At the Boltzmann equation in PET-OMAD, on a structure that the potential relaxed and DFT didn't level, HfNF (No. 14) (temperature: 300) shows a mean lattice thermal conductivity κ_L at 300 K (BTE, machine learning potential) of 6.11 W/mK, a maximum directional lattice thermal conductivity κ_lat at T = 300 K (BTE with MLIP force constants) of 8.13 W/mK, a smallest eigenvalue of κ_lat (ML potential, phonon BTE, T = 300 K) of 3.65 W/mK, a κ_L,max/κ_L,min at 300 K (MLIP, BTE) of 2.23, an isotropic average of κ_l at 300 K in the absence of isotopic disorder (MLFF-based Boltzmann transport calculation) of 6.13 W/mK and an average phonon linewidth as a percentage of frequency at 300 K from a BTE calculation with a machine learning potential (MLP) of 2.64 %.
At the r2SCAN+rVV10 level, the (10-17) surface of TlGe3SbTe5 (R3m) shows a γ_surf of 0.38 J m-2.
At the r2SCANh level, CaAg2SiSe4 (No. 23) shows a theoretical lowest direct bandgap of 1.55 eV, a theoretical SOC-corrected band gap of 1.02 eV, a ρ of 5.08 g/cm^3 and a formation energy with respect to competing phases of 40 meV per atom.
According to DFT (r2SCAN), Ba3Co(CN)3 (No. 176) has a phonon thermal conductivity κ_ph in the direction where it is highest, from the Boltzmann equation with r2SCAN at 300 K of 4.18 W/mK.
At the linear response in r2SCAN level, In3S4 (No. 227) shows an electron-phonon coupling constant of 1.47.
According to DFT (r2SCAN), Cu2Al3 (No. 164) (spin-orbit: if heavy) has a phonon-limited resistivity at 300 K along the most conductive direction (r2SCAN, with any spin-orbit correction) of 6.17 μΩ-cm, a r2SCAN electrical resistivity anisotropy ratio (max/min, including any SOC correction) of 1.23, a ρ_ph(77 K) from Ziman's formula (r2SCAN, with any SOC correction) of 0.79 μΩ-cm, a phonon-limited (1/ρ)(dρ/dT) at T = 300 K of 0.388 % per K, a τ_Drude (300 K, r2SCAN, SOC-corrected where applicable) of 19.3 fs and a r2SCAN plasma energy including any spin-orbit correction of 6.20 eV.
According to r2SCAN+rVV10, RhBO3 (R-3c) has a cell volume per atom of 8.9 Å³ per atom.
At the DFT (r2SCAN) level, Ca4In2N (No. 141) shows a r2SCAN product λ⟨ω²⟩ of EPC constant and mean square phonon frequency of 68 meV² and a logarithmic average phonon frequency ω_log in r2SCAN of 12.5 meV.
According to DFT (r2SCAN), HfZr2C2 (C2/m) has a shear modulus of 114.1 GPa and a Young's modulus of elasticity of 279 GPa.
According to DFT (r2SCAN), half-Heusler GdPdBi has a total magnetic moment per atom of 0.00 Bohr magnetons per atom.
According to an optimally tuned hybrid (PBE-based, with a spin-orbit correction), Mg2Al2Te2Se3 (No. 164) has a theoretical optimally tuned hybrid-functional separation between the lowest direct gap and the fundamental gap of 0.52 eV.
According to DFT (r2SCAN), TbFe6Ga6 (No. 71) has a ρ of 8.19 g/cm^3, a formation energy with respect to competing phases of -6 meV per atom and a density of states at the Fermi energy of 0.41 per eV per atom.